Computed values

1. BaCoTeO5 in C2/c: HSE06 largest sphere-integrated Co moment magnitude 2.52 μB
2. CoSnGe in F4̄3m, cubic: r²SCAN electronic density of states at the Fermi level N(E_F) 0.48 per eV per atom